formula	symmetry	case	functional	remark	result
wurtzite ZnO	P63mc	Ag on Zn's site next to a vacancy of Zn, net spin 2 μB at charge +1 and 1 μB at charge 0	HISS	the spin is unsure	mass-weighted displacement ΔQ between the charge states (+1/0) 3.33 amu^½ Å; largest displacement of an atom between the charge states (+1/0) 0.21 Å
4H-silicon carbide	-	complex of a hydrogen interstitial defect and a chlorine dopant on a carbon site (Hᵢ–Cl_C), C(h) site, total magnetization 1 μ_B (q = +1) and 0 μ_B (q = 0), metastable structure at q = +1	HSE06	-	mass-weighted displacement ΔQ between the charge states (+1/0) 0.95 amu^½ Å; largest displacement of an atom between the charge states (+1/0) 0.13 Å
monoclinic HfO2	P21/c	Mg on Hf's site next to Ti on Hf's site, net spin 1 μB at charge -1 and 0 μB at charge -2	r2SCAN	one charge is never the lowest (negative U)	mass-weighted displacement ΔQ between the charge states (-1/-2) 2.64 amu^½ Å; largest displacement of an atom between the charge states (-1/-2) 0.15 Å
sapphire (aluminum oxide)	-	complex of a hydrogen interstitial defect and a silicon dopant on an aluminum site (Hᵢ–Si_Al), spin state with total moment 1 μB for defect charge -1 and 0 μB for defect charge -2, metastable form of the defect at charge -1	HSE06	it has rearranged away from the named sites	mass-weighted displacement ΔQ between the charge states (-1/-2) 2.13 amu^½ Å; largest displacement of an atom between the charge states (-1/-2) 0.28 Å
alpha-quartz SiO2	P3221	Sn on Si's site next to a vacancy of Si, net spin 1 μB at charge -1 and 0 μB at charge -2, in a metastable form at charge -2	DD-r2SCAN	the same atoms are lower as another defect; it has rearranged away from the named sites	mass-weighted displacement ΔQ between the charge states (-1/-2) 9.66 amu^½ Å; largest displacement of an atom between the charge states (-1/-2) 0.76 Å
bixbyite indium(III) oxide	-	carbon dopant on an oxygen site (C_O), total spin moment of 1 μB in the +3 charge state and 0 μB in the +2 charge state	r2SCAN	it has rearranged away from the named sites; a lower state was found; one charge is never the lowest (negative U)	mass-weighted displacement ΔQ between the charge states (+3/+2) 6.94 amu^½ Å; largest displacement of an atom between the charge states (+3/+2) 0.57 Å
rhombohedral perovskite LAO	-	nitrogen dopant on an oxygen site (N_O), spin state with total moment 0 μB for defect charge +3 and 1 μB for defect charge +2, metastable form of the defect at charge +2	DD-r2SCAN	it has rearranged away from the named sites; one charge is never the lowest (negative U)	mass-weighted displacement ΔQ between the charge states (+3/+2) 3.25 amu^½ Å; largest displacement of an atom between the charge states (+3/+2) 0.31 Å
wurtzite GaN	P63mc	F on N's site next to Ge on Ga's site, net spin 0 μB at charge +3 and 1 μB at charge +2	DD-r2SCAN	one charge is never the lowest (negative U); the pair isn't bound at some charges	mass-weighted displacement ΔQ between the charge states (+3/+2) 4.03 amu^½ Å; largest displacement of an atom between the charge states (+3/+2) 0.80 Å
hexagonal lanthana	P3̄m1, no. 164	titanium dopant on a lanthanum site (Ti_La), spin state with total moment 1 μB for defect charge 0 and 0 μB for defect charge -1, metastable form of the defect at charge 0	r2SCAN	the spin is unsure	mass-weighted displacement ΔQ between the charge states (0/-1) 6.58 amu^½ Å; largest displacement of an atom between the charge states (0/-1) 0.64 Å
rocksalt magnesia	-	carbon dopant on an oxygen site (C_O), total spin moment of 3 μB in the +1 charge state and 2 μB in the 0 charge state	HISS	-	mass-weighted displacement ΔQ between the charge states (+1/0) 1.44 amu^½ Å; largest displacement of an atom between the charge states (+1/0) 0.09 Å
diamond cubic Si	Fd-3m	C on Si's site next to interstitial Na, net spin 0 μB at charge +1 and 1 μB at charge 0	HISS	one charge is never the lowest (negative U); the pair isn't bound at some charges	mass-weighted displacement ΔQ between the charge states (+1/0) 9.67 amu^½ Å; largest displacement of an atom between the charge states (+1/0) 1.37 Å
c-boron nitride	-	chromium dopant on a boron site (Cr_B), total spin moment of 3 μB in the 0 charge state and 4 μB in the -1 charge state	HSE06	-	mass-weighted displacement ΔQ between the charge states (0/-1) 0.95 amu^½ Å; largest displacement of an atom between the charge states (0/-1) 0.10 Å
zincblende gallium(III) arsenide	-	complex of a gallium-site vacancy and a carbon dopant on an arsenic site (V_Ga–C_As), spin state with total moment 0 μB for defect charge 0 and 1 μB for defect charge -1, metastable form of the defect at charge -1	DD-r2SCAN	the same atoms are lower as another defect; the pair isn't bound at some charges	mass-weighted displacement ΔQ between the charge states (0/-1) 5.41 amu^½ Å; largest displacement of an atom between the charge states (0/-1) 0.59 Å
zincblende SiGe	-	complex of a germanium-site vacancy and a boron dopant on a germanium site (V_Ge–B_Ge), ordered alloy, total magnetic moment 0 μB for q = -1 and 1 μB for q = -2, metastable configuration for q = -1	HSE06	the same atoms are lower as another defect; the spin is unsure; the pair isn't bound at some charges	mass-weighted displacement ΔQ between the charge states (-1/-2) 1.81 amu^½ Å; largest displacement of an atom between the charge states (-1/-2) 0.29 Å
V_O defect in the interface region of a-HfO₂ on a-In₂O₃	-	at a depth of 5.4 Å in amorphous HfO₂ from interface 1, 2-fold coordinated by Hf	HSE06	one site in one model; one charge is only metastable; a nearby site is lower; a lower state of another sort isn't counted; not converged with the cell's size; a lower structure may be missing; this method missed its lab check; includes rebonding	mass-weighted displacement ΔQ between the charge states (+2/0) 24.6 amu^½ Å
IGZO	P2/m, no. 10	complex of a fluorine interstitial defect and a lithium dopant on a zinc site (Fᵢ–Li_Zn), ordered-cation model, N↑ − N↓ equivalent to 1 μB at q = -1 and 0 μB at q = -2	HISS	the pair isn't bound at some charges	mass-weighted displacement ΔQ between the charge states (-1/-2) 3.51 amu^½ Å; largest displacement of an atom between the charge states (-1/-2) 0.35 Å
beta-silicon nitride	-	complex of an oxygen dopant on a nitrogen site and a boron dopant on a silicon site (O_N–B_Si), N sublattice position coordinated by 3 Si atoms, mean separation 1.73 Å, total spin magnetization 0 μB (charge state 0), 1 μB (charge state -1)	r2SCAN	one charge is never the lowest (negative U)	mass-weighted displacement ΔQ between the charge states (0/-1) 1.38 amu^½ Å; largest displacement of an atom between the charge states (0/-1) 0.35 Å